{"compound": "orthorhombic Ho2Rh3Ge5", "space_group": "Ibam", "method": "DFT-HSE06", "remark": "4f levels left out", "calculated VBM–CBM gap [eV]": 0.0}
{"compound": "Zr3V5Bi", "space_group": "Ama2", "method": "DFT-r2SCAN", "bulk modulus K [GPa]": 106}